* amorphous SiO2 with 4.1 OH per nm², gain peak (mostly the antisymmetric deformation of CH3 bonded to Si) in the infrared difference spectrum (after less before, reacting groups only, field normal to the surface, 20 cm-1 line width) of the step O-H* + SiMe3Cl → O-SiMe2Cl* + CH4, 1.5 nm² cell: r2SCAN+rVV10 (remark: not checked against measurements; one small patch, and a learned potential made the glass; the product may have lower forms) IR intensity gained per cell (single-line equivalent at equal height) 6.3 km/mol
* clean p(2×2)-reconstructed Si(100) surface with asymmetric dimers, gain peak (mostly the N-C stretch of CH2 bonded to C and N) in the infrared difference spectrum (after less before, reacting groups only, field normal to the surface, 20 cm-1 line width) of the step Hf(NEtMe)4 → Hf(NEtMe)3* + NEtMe*, cell covering 1.2 square nanometres: r2SCAN+rVV10 (remark: not checked against measurements; this method's intensities are noisy on Si and Ge, and weak ones by twofold or more; the product may have lower forms) IR intensity gained per cell (single-line equivalent at equal height) 24 km/mol
* β-Si3N4(0001) functionalized with NH2 at 6.0/nm² and NH at 6.0/nm², gain peak (mostly the N-H stretch of hydrogen-bonded NH bonded to two Si) in the infrared difference spectrum (after less before, reacting groups only, field normal to the surface, 20 cm-1 line width) of the step N-H* + SiH3(NiPr2) → N-SiH3* + HNiPr2, cell covering 1.5 square nanometres: r2SCAN+rVV10 (remark: not checked against measurements; the product may have lower forms) IR intensity gained per cell (single-line equivalent at equal height) 23 km/mol
* hydroxylated α-Al2O3(0001) surface with 15.3 bridging OH groups per nm², gain peak (mostly the antisymmetric C-H stretch of CH3 bonded to Si) in the infrared difference spectrum (after less before, reacting groups only, field normal to the surface, 20 cm-1 line width) of the step O-H* + SiMe3Cl → O-SiMe3* + HCl, cell covering 1.4 square nanometres: r2SCAN+rVV10 (remark: not checked against measurements; the product may have lower forms) IR intensity gained per cell (single-line equivalent at equal height) 20 km/mol